Computed values

the (10-10) Nb4AlC3 MAX phase surface was studied in r2SCAN meta-GGA, where its work function equals 3.88 eV. the Pr-Ni compound PrNi [Cmcm, No. 63] was studied in a learned potential, Reuss's bound at 300 K, on a structure that the potential relaxed and DFT didn't, where its Reuss bulk modulus at 300 K by a learned potential equals 67.8 GPa. MnFe3Si4 (manganese iron silicide) [R3, No. 146] was studied in r2SCAN+DMFT at 600 K with a fixed double counting, paramagnetic, from the conductivity under 0.5 eV, where its plasma energy of the conductivity under 0.5 eV by DMFT equals 2.42 eV. The (110) face of MgGa2SnN4 (magnesium gallium tin nitride) [Pmn21, No. 31] was studied in r2SCAN meta-GGA, where its surface energy equals 1.59 J/m². Within r2SCAN meta-GGA, the Hf-Zn-Al compound HfZn2Al [P4/mmm, No. 123] is found to have a formation energy of -0.36 eV per atom. the Hf-Nb-Tc compound Hf2NbTc3 [P4/mmm, No. 123] was studied in r2SCAN meta-GGA, where its formation energy equals -0.51 eV per atom. Within r2SCAN meta-GGA, ScHf4N5 (scandium hafnium nitride) [I4/m, No. 87] is found to have a shear modulus of 179 GPa and a Young's modulus of 439 GPa. Within r2SCAN+rVV10, Ba2P6O17 [P21, No. 4] is found to have a formation energy of -2.61 eV per atom. The (105) surface of Ag5Zn4Al [P4/mmm] was studied in r2SCAN meta-GGA, where its surface energy equals 0.95 J/m². the Sc-Mg-Zn compound Sc2Mg2Zn [I4/mmm, No. 139] was studied in r2SCAN+rVV10, where its density equals 3.21 g/cm³, its energy above competing phases equals 11 meV/atom, its cohesive energy equals 2.92 eV/atom and its states at Fermi level equals 0.69 per eV per atom. Within r2SCAN+U, murdochite-type Ni6MnO8 (remark: without scattering by spins) is found to have a lattice thermal conductivity along a at 300 K by the Boltzmann equation in r2SCAN+U of 16.74 W/(m K), a lattice thermal conductivity along b at 300 K by the Boltzmann equation in r2SCAN+U of 16.74 W/(m K), a lattice thermal conductivity along c at 300 K by the Boltzmann equation in r2SCAN+U of 16.74 W/(m K), a lattice thermal conductivity in its best direction at 300 K by the Boltzmann equation in r2SCAN+U of 16.74 W/(m K) and a mean lattice thermal conductivity with one isotope of each element at 300 K by the Boltzmann equation in r2SCAN+U of 17.04 W/(m K). Within r2SCAN meta-GGA, wolframite-type MgWO4 [P2/c, No. 13] is found to have a shear modulus of 67 GPa and a Young's modulus of 175 GPa.